First-principles data

r²SCAN+rVV10 predicts that a surface Hf atom (bonded to 6 O, and to N of the adsorbate; 3.0 Å below the adsorbate-free surface's top heavy atom) beside the adsorbed product of the step O-Hf(NMe2)3* + H2O → O-Hf(NMe2)2(OH)* + HNMe2 (earlier: Hf(NMe2)4 binds at O-H and loses NMe2 as HNMe2) on amorphous HfO2 with 6.7 OH groups/nm² (adsorption density 0.84 nm⁻²) (remark: one small patch, and a learned potential made the glass; the product may have lower forms) has a shortest bond length Hf-O of 2.06 Å, a longest bond length Hf-O of 2.27 Å and a bond length Hf-N (to the adsorbate) of 2.30 Å.